r2SCAN ΔSCF on r2SCAN+rVV10 geometries run on α-cristobalite SiO2 (101) with a trimethylsiloxy grafting density of 2.4 nm⁻² and a surface OH density of 2.4 nm⁻², N atom (in N2O; bonded to N and O) of reacted N2O (turned into CH3N2O (with CH3 from the slab, on Si)), surface coverage 0.61 nm⁻² (remark: not checked against measurements; one of several forms of this termination; other products may be lower) finished: core-level N 1s binding-energy shift (relative to N bonded to N and O in gaseous N2O) = -5.77 eV, initial-state part of the N 1s shift (relative to N bonded to N and O in gaseous N2O) = -3.34 eV, final-state (screening) part of the N 1s shift (relative to N bonded to N and O in gaseous N2O) = -2.43 eV